Computed values

| Formula | System | Method | Remark | Bond cleavage energy at 0 K [eV] |
|---|---|---|---|---|
| gas-phase dissociation GeHMeCl → GeMeCl + H | - | PBE0-D3(BJ)//ωB97X-D3(BJ) | not checked against measurements | 1.84 |
| splitting of a free PHCl molecule into neutral PCl and H fragments | - | B2GP-PLYP-D3(BJ)//ωB97X-D3(BJ) | not checked against measurements | 2.96 |
| the gas-phase dissociation NbOF2 → NbOF + F | - | r2SCAN-D4//ωB97X-D3(BJ) | not checked against measurements | 6.40 |
| removal of CO from gaseous RuCl(CO) to leave RuCl | - | r2SCAN-D4//ωB97X-D3(BJ) | not checked against measurements; a ground state's spin is unsure | 2.27 |
| gas-phase dissociation BMe → B + CH3 | - | B2GP-PLYP-D3(BJ)//ωB97X-D3(BJ) | not checked against measurements | 3.84 |
| gas-phase dissociation BCl2(OMe) → BCl2 + OCH3 | - | CCSD(T)//ωB97X-D3(BJ) | not checked against measurements | 5.86 |
| gas-phase dissociation CH2=CF → CF + CH2 | parent molecule: 1-fluorovinyl radical | B2GP-PLYP-D3(BJ)//ωB97X-D3(BJ) | not checked against measurements | 5.30 |
| the gas-phase dissociation PH(CF3) → PH + CF3 | - | ωB97M-V//ωB97X-D3(BJ) | not checked against measurements | 2.94 |
| gas-phase dissociation LaCl3(NCMe) → LaCl3 + MeCN | NCMe: acetonitrile | r2SCAN-D4//ωB97X-D3(BJ) | not checked against measurements | 1.12 |
| gas-phase dissociation SiCp → Si + Cp | - | B2GP-PLYP-D3(BJ)//ωB97X-D3(BJ) | not checked against measurements | 3.06 |
| gas-phase dissociation ZnMe(NSi2H6) → ZnMe + NSi2H6 | - | PBE0-D3(BJ)//ωB97X-D3(BJ) | not checked against measurements | 3.93 |
| gas-phase dissociation tBuNH2 → tBu + NH2 | parent molecule: tert-butylamine | B2GP-PLYP-D3(BJ)//ωB97X-D3(BJ) | not checked against measurements | 3.49 |